Calculated properties

Compound & Space group & System & Functional & Result \\
\hline
Pa$_{2}$Pb$_{2}$O$_{7}$ & No. 65 & - & DFT (r2SCAN) & magnetic moment 0.00 μB per atom \\
Cr$_{3}$Nb$_{3}$N (111) surface & No. 227 & spin polarization neglected & DFT (PBEsol) & surface energy 2.79 J/m² \\